{"compound": "MgMoN2", "space_group": "P63/mmc", "method": "Boltzmann equation in r²SCAN", "share of the lattice thermal conductivity that is tunnelling between modes at 300 K by the Boltzmann equation in r2SCAN [%]": 0.0, "mean lattice thermal conductivity in r2SCAN at 300 K [W/(m K)]": 54.7, "ratio of the best direction's lattice thermal conductivity to the worst's at 300 K by the Boltzmann equation in r2SCAN": 2.22, "lattice thermal conductivity in its worst direction at 300 K by the Boltzmann equation in r2SCAN [W/(m K)]": 30.16, "mean width of the phonons, as a share of their frequency, at 300 K by the Boltzmann equation in r2SCAN [%]": 0.4}